When Na2CdF6 (space group Fm-3m) is calculated with HSE, the volume per atom is 14 A^3/atom.
We ran r²SCAN on Ca4Au2AsP (space group P2/m) and found that its a-axis lattice constant is 7.122 Å, its unit cell dimension b is 4.332 Å, its c lattice constant is 7.505 Å, its theoretical density is 5.056 g/cm^3, its mean NN distance is 2.934 Å and its lattice angle β of the conventional cell is 110.6 degrees.